InGaPSb (R3m) was studied in LDA, where its density of states N(E) averaged over approximately E_F ± 0.2 eV equals 0.147 states/eV per atom.

Experimentally, HfIr3 (Pm-3m) has a melting point of 2470 °C (L1_2). HfIr3 intermetallic (Pm-3m, No. 221) was studied in r²SCAN, where its density of states N(E) averaged over approximately E_F ± 0.2 eV equals 0.644 states/eV per atom, its avg. Fermi velocity v_F equals 5.087 10⁵ m/s and its melting point equals 2586 K.

Within rSCAN, VNbS4 (Cmmm) (at 8 GPa) is found to have a density of states N(E) averaged over approximately E_F ± 0.2 eV of 0.582 states/eV per atom.

TlGaBi2 intermetallic (P3m1, No. 156) was studied in SCAN, where its density of states N(E) averaged over approximately E_F ± 0.2 eV equals 0.202 states/eV per atom.

Within GGA-PBE, NbReSi4 (niobium rhenium silicide) (C2/m, No. 12) (ε_biax = +0.8% in the (001) plane) is found to have a density of states N(E) averaged over approximately E_F ± 0.2 eV of 0.197 states/eV per atom, a total energy per atom referenced to zero strain of 2.368 meV per atom and an average in-plane stress (tensile positive) of 3.494 GPa.

BiTe (Fm-3m) (+0.5% biaxial strain in the (110) plane) was studied in PW91, where its density of states N(E) averaged over approximately E_F ± 0.2 eV equals 0.835 states/eV per atom.

Within GGA-PBEsol, HfCrNbN3 (hafnium chromium niobium nitride) (Imm2, No. 44) (at 16 GPa) is found to have a density of states N(E) averaged over approximately E_F ± 0.2 eV of 0.409 states/eV per atom, a spin polarization around the Fermi energy of -0.45 % and a max. atomic spin moment m_s of 2.006 Bohr magnetons.

Zr3Nb2N5 (R-3m) was studied in r²SCAN, where its density of states N(E) averaged over approximately E_F ± 0.2 eV equals 0.368 states/eV per atom.